{"compound": "MgGeBr6", "space_group": "R3", "method": "hybrid DFT (HSE06)", "theoretical direct band gap [eV]": 2.501}
{"compound": "AlPS4", "space_group": "I-4", "system": "(100) surface, 8.3 Å film", "method": "DFT (PBEsol)", "mean nearest-neighbour (NN) spacing [Å]": 2.081, "distance between the top and bottom atomic planes of the slab [Å]": 8.113, "closest atom–atom distance [Å]": 1.915}
{"compound": "ReSTe (001)", "space_group": "F-43m", "system": "10.2 Å thick", "method": "SevenNet-0+D3(BJ) (machine-learned potential)", "surface energy per unit area [J/m^2]": 0.65}
{"compound": "MgIn2", "system": "(010) film, about 9 Å thick ({001} on the underlying tetragonal axes)", "method": "DFT (r2SCAN)", "mean density of states in a window of roughly ±0.2 eV centred on E_F [states/eV per atom]": 0.479}
{"compound": "InRbTe2", "space_group": "I4/mcm", "method": "PET-OMAD-S (machine-learned potential)", "mean atomic volume [Å³ per atom]": 35.2}
{"compound": "Ga6PAs3Sb2", "space_group": "P3m1", "system": "neutral gallium vacancy (site 2 of 6), 36-atom simulation cell, with respect to the elemental phases", "method": "DFT (PBE)", "formation energy [eV]": 1.43}
{"compound": "Cd6Hg2MgZnSe10", "space_group": "P1", "method": "PET-OMat-S (machine-learned potential)", "mean atomic volume [Å³ per atom]": 29.1}
{"compound": "ordered CuIn0.5Al1.5 (110)", "space_group": "Fmm2", "system": "4.3 Å thick", "method": "WC", "remark": "doubtful: it includes the strain energy of another functional's geometry", "surface energy per unit area [J/m^2]": 1.22}
{"compound": "NbAs", "space_group": "I41md", "system": "(110) surface, 7.3 Å film", "method": "DFT (PBE)", "WF [eV]": 4.01}
{"compound": "InScYN3 (110)", "space_group": "I4mm", "system": "9.4 Å thick", "method": "r2SCAN+rVV10", "ionization potential [eV]": 3.82}
{"compound": "ordered Si2.5Ge1.5C", "space_group": "Cm", "system": "germanium-site arsenic (site 2 of 3), substituted fraction x = 1/9", "method": "PET-MAD-S 1.6 (machine-learned potential)", "substitutional energy [eV]": -0.14}
{"compound": "ordered CuIn0.5Ga0.5Se2", "space_group": "I-42m", "method": "DFT-LDA", "mean atomic volume [Å³ per atom]": 22.3}
{"compound": "BiSb3Se4Te2", "space_group": "Pm", "system": "nanosheet, number of layers: 1", "method": "hybrid DFT (HSE06)", "CBM depth below vacuum [eV]": 4.53}
{"compound": "Zr3N4", "space_group": "I-43d", "system": "neutral zirconium vacancy, 28-atom simulation cell, Zr-rich chemical potentials", "method": "DFT (PBE)", "remark": "doubtful: it includes the strain energy of another functional's geometry", "formation energy [eV]": 11.19}
{"compound": "CoSi2 (110)", "space_group": "P4/mmm", "system": "3.8 Å thick", "method": "DFT (PBEsol)", "mean density of states in a window of roughly ±0.2 eV centred on E_F [states/eV per atom]": 0.643, "maximum local spin moment [μB]": 0.000}
{"compound": "Sn2SiGe3", "space_group": "P3m1", "method": "DFT (PBE)", "enthalpy of formation [eV per atom]": 0.09}
{"compound": "Al7MgP8", "space_group": "Fmm2", "system": "near pair", "method": "PBE+D3(BJ)", "theoretical largest E_g near the Fermi energy [eV]": 1.446, "theoretical E_LUMO − E_HOMO [eV]": 0.000}
{"compound": "α-Ta", "system": "neutral lattice vacancy, 32-atom simulation cell, with respect to the elemental phases", "method": "DFT (PBE)", "formation energy [eV]": 2.91, "experimental value": "Ta (Im-3m): vacancy formation energy = 300 kJ/mol"}
{"compound": "LiAlO2", "space_group": "P41212", "system": "(001) surface, 7.8 Å film", "method": "HSE06@PBE", "CBM depth below vacuum [eV]": 2.17}
{"compound": "Mg2Au3", "space_group": "P-3m1", "method": "DFT (PBEsol)", "mean density of states in a window of roughly ±0.4 eV centred on E_F [states/eV per atom]": 0.328}
{"compound": "ordered InP0.25As0.5Sb0.25", "space_group": "Pm", "system": "neutral interstitial antimony, 32-atom simulation cell, with respect to the elemental phases", "method": "MACE-MPA-0 (machine-learned potential)", "formation energy [eV]": 2.31}
{"compound": "AlMn2B2 MAB phase (100)", "space_group": "Cmmm", "system": "7.2 Å thick", "method": "DFT (PBEsol)", "mean nearest-neighbour (NN) spacing [Å]": 2.002, "distance between the top and bottom atomic planes of the slab [Å]": 5.868, "closest atom–atom distance [Å]": 1.752}
{"compound": "Ti4CN (100)", "space_group": "I-4m2", "system": "8.3 Å thick", "method": "DFT (PBEsol)", "mean nearest-neighbour (NN) spacing [Å]": 2.035, "distance between the top and bottom atomic planes of the slab [Å]": 6.475, "closest atom–atom distance [Å]": 1.994}
{"compound": "WTe2", "space_group": "Pmn21", "method": "PBE+D3(BJ)", "mean atomic volume [Å³ per atom]": 24.8}